First-principles data

According to MACE-MPA-0+D3(BJ) (machine-learned potential), NbYSe₄ (space group I4₁/a, no. 88) has a volume of 24.8 Å³/atom. According to LDA, GaPu (space group I4/mmm, no. 139) (ε_[110] = +1.5%, uniaxial) (remark: doubtful: it relaxed to a cell whose proportions differ from the given one's by over 8%) has a volume of 18.8 Å³/atom. According to PBEsol, ordered Zr₀.₅Ti₀.₅Ge₀.₅Si₁.₅ (space group C2, no. 5) has a volume of 15.5 Å³/atom. According to r2SCAN, AgRaSF (space group P4/nmm, no. 129) (ε_[001] = +1.5%, uniaxial) has a volume of 22.5 Å³/atom.